First-principles data

At the rev-vdW-DF2 level, PbGe₂Cl₆ (C2/m) (uniaxial strain ∥ [100]: -1%) shows a hole effective mass mh* harmonically averaged over directions of 3.055 m₀.
At the GGA-PBEsol level, VMoP₂ (P6₃/mmc) (using the MnMoP₂ cell parameters) shows an elastic stiffness constant C33 of 506.8 GPa, an elastic stiffness constant C44 of 250.6 GPa, a Poisson's ratio (Hill) of 0.258, a polycrystalline longitudinal sound velocity of 8.119 km/s, an aggregate shear-wave velocity VS of 4.635 km/s and an elastic-constant Debye temperature TD of 650.9 K.
At the HISS level, CuAuInSn₂ (P3m1) shows a D(E) averaged from about 0.2 eV below to about 0.2 eV above EF of 0.362 states/eV per atom.
At the GGA-PBEsol level, CrFe₃N₄ (Pc) shows a mean distance d_avg of the 4 nearest atoms from the Cr site of 1.829 Å.
According to PBEsol+DMFT, NaRuFeP2 (C2) has a computed band-gap energy of 0.0 eV.
According to PET-OMat-S (machine-learned potential), Mg₂GeSiN₄ (I4̄2m) has a Hill shear modulus of 95.41 GPa, an E_Hill of 238.7 GPa, an elastic stiffness constant C11 of 231.7 GPa, an elastic stiffness constant C12 of 142.7 GPa, an elastic stiffness constant C13 of 102.1 GPa and an elastic stiffness constant C33 of 281.7 GPa.
According to r²SCAN, Ba₂AgSbO₆ (I4/m) has a computed direct band gap of 1.102 eV.
At the GGA-PBEsol level, Al₃Te₂ (R3̄m) shows an elastic stiffness constant C33 of 94.80 GPa, an elastic stiffness constant C44 of 37.16 GPa, a Poisson's ratio (Hill) of 0.294, a polycrystalline longitudinal sound velocity of 4.369 km/s, an aggregate shear-wave velocity VS of 2.361 km/s and an elastic-constant Debye temperature TD of 273.5 K.
At the GGA-PBEsol level, CdPb₂SnS₄ (C2/m) shows a B0 of 64 GPa.
According to LDA, PtRu₈ (I4/mmm) has a D(E) averaged from about 0.2 eV below to about 0.2 eV above EF of 1.069 states/eV per atom.
According to r²SCAN, BAlN₂ (Pca2₁) has a hole effective mass mh* harmonically averaged over directions of 0.636 m₀.
According to HSE06, Na2GaBO4 (I-4) (remark: without LO-TO splitting) has a highest-frequency Γ mode without LO–TO splitting of 880 1/cm.